Q: What does TPSS give for PdV6Si in Pm-3, cubic?
A: The density of states within about 0.2 eV of the Fermi level is 1.701 states/eV per atom.